Computed values

Calculations on ZnMnCr2F8 (100) (C2/m) (3.4 Å thick) with DFT-PBEsol (remark: not the ground state) yield a work function of 4.68 eV.

With rev-vdW-DF2, we obtain for AlGa2PtLa (100) (Imm2) (4.3 Å thick) a work function of 4.01 eV.